{"formula": "Zr₂Al₂O₇ (amorphous)", "case": "reaction Al-O + NH3 → Al-NH2 + H-O of one molecule with one Al-O bond, at one 1.78 Å bond picked as typical, with the attacked Al bonded to 5 O, and the leaving O to 2 Al and 1 Zr at angles of 95° and 136° to the bond, before the molecule comes", "xc": "r2SCAN+rVV10", "remark": "a learned potential made the glass", "net charge on the attacked Al by Bader partitioning [e]": 2.50, "Bader charge of the leaving oxygen [e]": -1.57}
{"formula": "gas-phase reaction SiCl(CH3)3 + SiH(OSiH3)3 → Si(CH3)3(Si(OSiH3)3) + HCl", "case": "second reactant: a molecular model of a hydride; surface modeled: silica", "xc": "ωB97X-D3(BJ)", "entropy change from separated reactants to the transition state on the singlet potential energy surface at 298 K and 1 bar [J/(mol K)]": -156.0, "ZPE correction to the singlet barrier height measured from the isolated reactants [kJ mol⁻¹]": -4.1}
{"formula": "surface reaction Si(CH₃)₂(OC(CH₃)(CHC(CH₃)(O)))(ads) → acac(ads) + Si(CH₃)₂(ads) on Ni(111)", "case": "acac: acetylacetonate", "xc": "harmonic transition-state theory on optB88-vdW//rev-vdW-DF2", "remark": "the same calculation in rev-vdW-DF2 missed its lab check on barriers", "log10 k_fwd (s⁻¹) at 200 °C": 6.9, "log10 k_fwd (s⁻¹) at 300 °C": 8.0, "log10 k_fwd (s⁻¹) at 400 °C": 8.8, "log10 of the site-normalized backward rate constant in s⁻¹ at unit coverages, 300 °C": 10.2}
{"formula": "a free-standing (100) film of 6 cation layers cut from non-polar orthorhombic (Pbcn) ZrO2", "case": "indexed on a 5.0 × 5.6 × 5.2 Å cell, with 1 H2O taken up on each face per 29 Å² cell", "xc": "r2SCAN+rVV10", "remark": "not checked against measurements; the Pbcn crystal isn't quite a minimum", "excess energy over the bulk monoclinic (P21/c) polymorph and free H₂O molecules at 0 K [meV per cation]": 432.6}
{"formula": "neutral Y atom interacting with a neutral Re atom in vacuum", "case": "zero of energy at infinitely separated atoms, lowest electronic state obtained", "xc": "scalar-relativistic r2SCAN", "remark": "not checked against measurements", "interatomic potential energy U(r) at r = 0.35 Å [eV]": 9870.2, "interatomic potential energy U(r) at r = 0.4 Å [eV]": 6782.2, "interatomic potential energy U(r) at r = 0.45 Å [eV]": 4767.5, "interatomic potential energy U(r) at r = 0.5 Å [eV]": 3372.0, "interatomic potential energy U(r) at r = 0.6 Å [eV]": 1775.8, "interatomic potential energy U(r) at r = 0.7 Å [eV]": 1013.7}
{"formula": "adsorbed CH₃I on the Ni-terminated (100) surface of δ-Ni₂Si (axis convention b < a < c)", "xc": "r2SCAN+rVV10//rev-vdW-DF2", "remark": "the same calculation in rev-vdW-DF2 missed its lab check", "adsorption energy, with more negative values meaning stronger binding [eV]": -1.31, "reaction energy to form it from the gases CH₄, HI and H₂ [eV]": -0.57}
{"formula": "clean Rh(111)", "case": "surface Rh atom (bonded to 9 Rh, and to Cl of the adsorbate; level with the adsorbate-free surface's top heavy atom; one of 3 alike) beside adsorbed atomic Cl, areal coverage of 1.01 per square nanometer", "xc": "r2SCAN+rVV10", "smallest bond length d(Rh–Rh) [angstrom]": 2.62, "d_max(Rh–Rh) [angstrom]": 2.77, "bond length between surface Rh and adsorbate Cl [angstrom]": 2.41}
{"formula": "neutral Ar atom interacting with a neutral K atom in vacuum", "case": "lowest electronic state located, positive if the negative end points away from K", "xc": "scalar-relativistic r2SCAN", "μ at 2.8 Å separation [D]": -2.14, "μ at 3 Å separation [D]": -2.00, "μ at 3.25 Å separation [D]": -1.73, "μ at 3.5 Å separation [D]": -1.45}
{"formula": "amorphous InGaZnO₄ quenched at 3 K/ps", "case": "O atom (bonded to 2 In, 1 Ga and 1 Zn; 3.17 Å from the defect) at an O vacancy holding one H (charge -1; as H on metal; the missing O was bonded to 3 In; nearest metals In at 1.6 Å, In at 2.1 Å, In at 2.2 Å, Ga at 2.9 Å and Ga at 3.5 Å)", "xc": "DFT-r2SCAN", "remark": "such values missed their lab check; a learned potential made the glass; metals trap two of the electrons, and in HSE06 such forms are almost never as stable as charge +1; the sign means little, as η is near 1", "¹⁷O NMR quadrupolar coupling parameter C_Q [MHz]": -1.51, "η (EFG)": 0.92}
{"formula": "GaN, layered hexagonal, buckling suppressed by constraint, cation-site dopants Mg (4.17%) and Nb (2.08%)", "case": "relaxed lattice parameters and positions (zero stress), one Ga₄₅Mg₂NbN₄₈ SQS, no configurational averaging", "xc": "HSE06 on r2SCAN+rVV10 geometries", "remark": "this method missed its lab check", "theoretical E_gap (counting any defect levels) [eV]": 2.70}
{"formula": "the reaction SiO* → O* + Si* on Al/Sc-terminated Al3Sc(111)", "xc": "harmonic transition-state theory on optB88-vdW//rev-vdW-DF2", "remark": "the same calculation in rev-vdW-DF2 missed its lab check on barriers", "log10 k_fwd (s⁻¹) at 200 °C": 11.4, "log10 k_fwd (s⁻¹) at 300 °C": 11.6, "log10 k_fwd (s⁻¹) at 400 °C": 11.7, "log10 of the site-normalized backward rate constant in s⁻¹ at unit coverages, 300 °C": 0.8, "log10 of the reactive sticking probability at 300 °C": 0.0}
{"formula": "gas-phase dissociation InMe2(CF3)⁻ → InMe(CF3)⁻ + CH3", "xc": "ωB97M-V//ωB97X-D3(BJ)", "remark": "not checked against measurements", "0 K dissociation energy [eV]": 1.59}
{"formula": "Te on S's site in free-standing monolayer 1T-HfS2", "xc": "r2SCAN+rVV10", "equilibrium charge state at midgap [e]": 0.00}
{"formula": "CH₃/Ru(10-15)", "xc": "rev-vdW-DF2", "shortest interfacial C–Ru bond, adsorbate C to surface Ru [angstrom]": 2.14, "shortest interfacial H–Ru bond, adsorbate H to surface Ru [angstrom]": 2.01, "maximum C–H bond distance in the adsorbate [angstrom]": 1.15}
{"formula": "a-SiO₂ with a surface OH coverage of 4.1 per nm²", "case": "reaction O-H* + MoO2Br2 → O-MoO2Br* + HBr at a full inhibitor layer of bis(dimethylamino)dimethylsilane (bound by SiMe2(NMe2)2 + H* → SiC4H12N* + C2H7N; 2.1 per nm²), 1.45 nm² surface unit cell", "xc": "r2SCAN+rVV10", "remark": "not checked against measurements; one patch of a glass that a learned potential made; the slab has a lower form", "adsorbed-product state energy with respect to the isolated reactants [eV]": -0.16, "overall energy change of reaction from isolated reactants to isolated products [eV]": -0.08}
{"formula": "Ru(C₉H₆NO)(H₂O)₄²⁺ (aq)", "case": "octahedral, doublet, ligand bound by 1 phenolic O and 1 ring N; ligand, in any protonation state: 8-hydroxyquinolinate", "xc": "B3LYP-D4/C-PCM with no outer waters", "bond length from Ru to the ligand's phenolic O [Å]": 1.943, "distance from the Ru center to the ligand's coordinated ring nitrogen [angstrom]": 2.035, "shortest ruthenium–water bond length [angstrom]": 2.061, "length of the longest ruthenium–water bond [angstrom]": 2.151}